Simulation summary

With TASK, we obtain for O interstitial near the interface of SiO2 and Si0.75Ge0.25(001) strained to Si (2.5 Å into the Si0.75Ge0.25 from interface 1, bonded to 2 Si at charge 0) (remark: one site in one model; shallow levels aren't counted) a charge state stable throughout the band gap of Si0.75Ge0.25 of 0.00 e.